First-principles data

compound	system	theory	remark	result
the reaction H2* → 2 H* on Rh(211)	-	harmonic transition-state theory on rev-vdW-DF2	this method missed its lab check on barriers; it probably has a faster way to split	log10 of the forward rate constant in s⁻¹ (200 °C) 13.0; log10 of the forward rate constant in s⁻¹ (300 °C) 13.1; log10 of the forward rate constant in s⁻¹ (400 °C) 13.1; log10 of the backward rate constant in s⁻¹ (300 °C, per site at unit coverages) 8.8; log10 of the reaction probability per collision from the gas (300 °C) 0.0
clean Mo(110) surface	Mo(CO)6 adsorbed on a full inhibitor layer of butyl(dimethylamino)dimethylsilane (bound by SiMe2(nBu)(NMe2) → SiC8H20N* + ½ H2; 2.0 per nm²), 1.54 nm² of surface per supercell	r²SCAN+rVV10	not checked against measurements	molecular adsorption energy (negative if bound) -0.53 eV